formula	space group	system	method	remark	result
freestanding (111)-oriented ZrO2 thin film 8 cation layers thick, cut from the ferroelectric orthorhombic Pca2_1 phase	-	polar axis [001], no adsorbates	one-shot HSE06 on r2SCAN+rVV10 orbitals and geometries	this method missed its lab check; the k-mesh can miss a band edge	IP (bulk VBM, P⁺ surface) 6.89 eV; bulk-referenced ionization potential of the negatively polarized surface 9.44 eV
Si	-	substitutional Sn impurity neighboring a Si self-interstitial, charge +1, spin 1/2, about Cs symmetry, nucleus: Si with 4 Si at 2.38 to 2.39 Å, 2.77 Å from the atom with the most spin	hybrid DFT (HSE06)	this charge is never the stable one; the isotropic part lacks core polarization	²⁹Si A-tensor principal component of least magnitude -101 MHz; ²⁹Si principal hyperfine coupling constant (intermediate in magnitude) -102 MHz; largest-magnitude principal value of the ²⁹Si hyperfine tensor -102 MHz
interstitial C defect in the near-interface region of a SiO2/4H-SiC(1-100) stack	-	0.9 Å into the 4H-SiC from interface 1, bonded to 3 C at charge +2, bonded to 3 C + 1 Si at charge -4	hybrid DFT (HSE06)	one site in one model; a metastable level; includes a wider rearrangement of the stack; the defect moves or rebonds away from this site; not converged with the cell's size; an unsure charge correction; this method missed its lab check; includes rebonding	mass-weighted distortion ΔQ (-1/-2) 11.5 amu^½ Å
amorphous SiO2 with 4.1 OH per nm²	-	reaction O-H* + Hf(NO3)4 → O-Hf(NO3)3* + HNO3, 1.45 nm² cell	ωB97M-V//r2SCAN+rVV10	not checked against measurements; one patch of a glass that a learned potential made; the slab has a lower form	reaction energy from the separated reactants to the adsorbed products -0.98 eV; reaction energy from the separated reactants to the separated products -0.33 eV; ΔE_rxn (separated reactants → separated products, surface annealed) -0.50 eV; gaseous product desorption energy 0.65 eV
gas-phase dipolar dissociation e⁻ + TiF(NH3) → TiF⁻ + NH3⁺ + e⁻	-	-	PBE0-D3(BJ)//ωB97X-D3(BJ)	not checked against measurements; a ground state's spin is unsure	thermodynamic energy threshold E_thr at 0 K 10.19 eV
GaAl7N8	Cm	Ni on Ga's site, an ordered alloy, in the growth that favours it most, with chemical potentials relative to the elements of -0.66 eV for Ni and -0.27 eV for Ga	r2SCAN with HSE06 band edges	not checked against measurements	formation energy in the +2 charge state with the Fermi level at the valence band maximum 2.60 eV; formation energy in the +1 charge state with the Fermi level at the valence band maximum 2.70 eV; formation energy in the 0 charge state with the Fermi level at the valence band maximum 3.39 eV; formation energy in the -1 charge state with the Fermi level at the valence band maximum 5.99 eV; formation energy in the -2 charge state with the Fermi level at the valence band maximum 10.80 eV; formation energy (EF = Eg/2) 3.38 eV
the gas-phase dissociation IrH2Cl2⁻ → IrHCl2 + H⁻	-	-	ωB97M-V//ωB97X-D3(BJ)	not checked against measurements	ΔE of dissociation at 0 K 4.96 eV
amorphous In-Ga oxide (In:Ga = 3:1)	-	In atom (bonded to 6 O; 3.17 Å from the defect) at interstitial H (charge +1; as a hydroxyl; nearest metals In at 2.6 Å, In at 2.7 Å, In at 2.8 Å, In at 2.9 Å and In at 3.0 Å)	DFT (r2SCAN)	not checked against measurements; a learned potential made the glass; includes a lasting rearrangement of the glass; without the cell's charged background, about 0.2 eV higher per unit of positive charge; with the core hole its sign may differ	In 1s binding energy shift in the initial-state approximation, relative to the In mean in the pristine film 0.42 eV; In 1s binding energy shift in the initial-state approximation, relative to the same atom without the defect -0.12 eV
reaction Sc(Me-amd)Cp2* + H* → ScCp2* + HMe-amd* on Al/Sc-terminated Al3Sc(111)	-	HMe-amd: N,N'-dimethylacetamidine, Me-amd: N,N'-dimethylacetamidinate	RPBE//rev-vdW-DF2	only an estimate, as no saddle converged	ΔE‡ from the separately adsorbed reactants 2.50 eV
amorphous Al2O3 with 7.2×10¹⁴ OH/cm²	-	reaction CF3COOH → O2CCF3* + H*, cell footprint 1.11 nm², gas pressure set to 10 Pa	transition-state theory on HSE06-D3(BJ)//r2SCAN+rVV10	r2SCAN+rVV10 missed its lab check on sticking probabilities; one patch of a glass that a learned potential made; other bonds change too; the product can fall back, so it assumes a further step that takes 1 s; the product is barely a minimum; the slab has a lower form; with estimated vibrations	log10 of net reaction events per site per second at 150 °C, disregarding competing reactions -1.5; log10 of net reaction events per site per second at 250 °C, disregarding competing reactions -3.2; log10 of net reaction events per site per second at 350 °C, disregarding competing reactions -5.0; log10 of net reaction events per site per second at 450 °C, disregarding competing reactions -6.3
gas-phase ion-pair formation e⁻ + EtCOMe → CH3CHC(O)CH3⁺ (rearranged) + H⁻ + e⁻	-	parent molecule: 2-butanone	r2SCAN-D4//ωB97X-D3(BJ)	not checked against measurements	thermodynamic energy threshold E_thr at 0 K 9.98 eV
(0001) surface of β-Si3N4 with NH2 and NH coverages of 6.0 and 6.0 nm⁻²	-	surface N atom (bonded to 2 H and Si, and to Hf of the adsorbate; 0.2 Å above the adsorbate-free surface's top heavy atom) beside the adsorbed product of the step N-H* + Hf(NEtMe)4 → N-Hf(NEtMe)3* + HNEtMe, at a coverage of 0.67/nm²	r2SCAN on r2SCAN+rVV10 geometries	the product may have lower forms	N Bader charge (ground state) -1.62 e; Bader charge on core-ionised N, counting the hole's positive charge -1.43 e
H2O2 adsorbate on Ir(111)	-	-	RPBE//rev-vdW-DF2	the same calculation in rev-vdW-DF2 missed its lab check	adsorption energy ΔE_ads (exothermic negative) -0.08 eV; formation energy referenced to gas-phase H2O and H2 3.42 eV
RuO4 adsorbed at the bare (110) facet of RuAl	-	molecular adsorption, coverage 1.00 nm⁻²	r2SCAN+rVV10	partly dissociated, with a bond stretched by over 18%; at best metastable, as a reacted form is lower in r2SCAN+rVV10	surface deformation energy 0.74 eV; deformation energy of the adsorbate 10.74 eV; interaction energy of the deformed adsorbate and surface -17.85 eV; change in nonlocal dispersion energy on adsorption -0.58 eV; ΔE_ZPE on adsorption -0.04 eV; highest harmonic ν̃ of the adsorbate 514 cm⁻¹
shorted SrRuO3(001)/BaTiO3(001)/SrRuO3(001) MFM stack (tetragonal P4mm ferroelectric, SrO electrode termination)	-	17 cation planes thick, ending in TiO2, cubic perovskite SrRuO3 strained to fit the film, abrupt single-domain model, with Hf in place of all the outermost cations at its top interface	TASK on r2SCAN+rVV10 geometries	not checked against measurements; such voltages were far off in lab checks, mostly with the wrong sign	(φn^top − φn^bottom)/e at zero displacement field -0.04 V
In-Ga-Zn oxide (amorphous, 4:2:3 metal atomic ratio)	-	O atom (neighbours Ga at 1.84 Å (which has 4 O), Zn at 1.99 Å (4 O), In at 2.22 Å (6 O), In at 2.61 Å (5 O)), defect-free, melt-quenched sample 2, broadened by 1 eV, energy scale aligned to the experimental peak of ZnO	LAK with a full core hole on r2SCAN geometries	such values missed their lab check; a learned potential made the glass	photon energy at which the O K-edge absorption cross section first reaches 0.25 Mb 532.16 eV; O K-edge absorption centroid position in the 528–548 eV window 538.08 eV; energy of the 1st of 2 peaks in the oxygen K-edge X-ray absorption spectrum 534.3 eV; O K-edge NEXAFS peak energy (2nd peak out of 2) 536.1 eV
isolated neutral Ca–Re diatomic system	-	lowest-energy electronic solution found, head-on encounter, energy as ECM	scalar-relativistic LDA	not checked against measurements; lacks spin-orbit coupling, which matters here	distance of closest approach r0 at E = 1 eV 1.793 Å; distance of closest approach r0 at E = 3 eV 1.689 Å; distance of closest approach r0 at E = 10 eV 1.513 Å; distance of closest approach r0 at E = 30 eV 1.314 Å; distance of closest approach r0 at E = 100 eV 1.063 Å
GaAs	-	O substituting for As neighboring Si substituting for Ga, charge state 0	DFT (r2SCAN)	-	net atomic charge from Bader analysis for one Ga atom 2.4 Å from the center of the defect 0.93 e; average Bader charge of 2 Ga atoms 2.9 Å from the defect center 0.52 e; average Bader charge of 2 As atoms 3.1 Å from the defect center -0.81 e; net atomic charge from Bader analysis for one As atom 3.2 Å from the center of the defect -0.73 e; average Bader charge of 4 As atoms 3.9 Å from the defect center -0.66 e; average Bader charge of 2 Ga atoms 4.0 Å from the defect center 0.66 e
WS2 (2H polytype, P63/mmc) containing 5.7×10²⁰ Nb atoms per cm³ on 3.12% of its W lattice sites	-	layered crystal in bulk form, neutral dopant superlattice, r2SCAN+rVV10 cell parameters of the undoped host, SOC excluded	LAK on r2SCAN+rVV10 geometries	not checked against measurements	energy of the conduction valley at 0.25 of the way from K to H relative to the band edge (undoped host) 0.163 eV; change on doping in the energy of the conduction valley at 0.25 of the way from K to H relative to the band edge 0.017 eV
Ga-Zn-O in the amorphous phase (Ga:Zn at. ratio 1:5)	-	O atom (bonded to 4 Zn; to 5 Zn without the defect; 3.42 Å from the defect) at an O vacancy (charge 0; the missing O was bonded to 1 Ga and 2 Zn; nearest metals Ga at 1.6 Å, Zn at 1.6 Å, Zn at 1.7 Å, Zn at 3.2 Å and Ga at 3.3 Å)	DFT (r2SCAN)	not checked against measurements; a learned potential made the glass; with the core hole its sign may differ	O 1s binding energy shift in the initial-state approximation, relative to the O mean in the pristine film -0.44 eV; O 1s binding energy shift in the initial-state approximation, relative to the same atom without the defect -0.08 eV
Hf0.75Zr0.25O2, polar orthorhombic Pca21 structure, O sublattice 3.12% vacant with no charge compensation	-	zero pressure, one Hf24Zr8O62 SQS	r2SCAN+rVV10	not checked against measurements	lattice parameter a 5.240 Å; lattice constant b 5.029 Å; c lattice parameter 5.035 Å
a-InGaZnO4 (cooling rate 270 K/ps)	-	O atom (bonded to 3 In and 1 Ga; 2.89 Å from the defect) at interstitial H (charge +1; as a hydroxyl; nearest metals In at 2.6 Å, In at 2.7 Å, In at 2.8 Å, Ga at 2.8 Å and Zn at 2.9 Å)	HSE06 on r2SCAN geometries	such values missed their lab check; a learned potential made the glass; includes a lasting rearrangement of the glass	C_Q (e²qQ/h) of ¹⁷O 2.16 MHz
TiZrPb2O6	R3m	F substituting for O, at the 9b position surrounded by 1 Ti and 1 Zr atoms at 2.05 Å on average, optimal growth conditions for incorporation there, with F and O chemical potentials of -3.87 and -2.49 eV referenced to the pure elements	r2SCAN with HSE06 band edges + a polaron self-interaction correction	not converged with the cell's size; not checked against measurements	formation energy in the 0 charge state with the Fermi level at the valence band maximum 1.29 eV
reaction Ru(Me-amd)* → Ru* + Me-amd* on Ru(10-15)	-	Me-amd: N,N'-dimethylacetamidinate	r2SCAN+rVV10//rev-vdW-DF2	the same calculation in rev-vdW-DF2 missed its lab check; no saddle was found on the path	peak energy of the proposed reaction pathway with respect to the adsorbed reactant 0.30 eV